DFT results

At the HSE06 ΔSCF on r2SCAN+rVV10 geometries level, an N atom (bonded to 2 C and Hf; N-C 1.45 Å, N-Hf 2.06 Å) of intact adsorbed HfCp(NMe2)3 on Si(100)-(2×1) with the dangling bond of every dimer atom saturated by one F (coverage 0.85 × 10¹⁴ cm⁻²) (remark: its lab check passed, but had no case like this; partly dissociated, with a bond stretched by over 18%; at best metastable, as a reacted form is lower) shows a BE(N 1s) relative to E_vac of the surface prior to adsorption (single-line experimental calibration) of 403.50 eV. At the PBEsol ΔSCF on r2SCAN+rVV10 geometries level, an N atom (bonded to 2 C and Si, and to Ti of the surface) of intact adsorbed SiH3(NMe2) on clean (100)-oriented TiN surface (coverage 0.86 × 10¹⁴ cm⁻²) (remark: its lab check passed, but had no case like this; the hole is probably overscreened in this small cell) shows a binding energy of the N 1s photoemission line (zero at the Fermi level, calibrated using one measured line) of 399.84 eV and a XPS chemical shift of N 1s from the substrate component of 2.41 eV.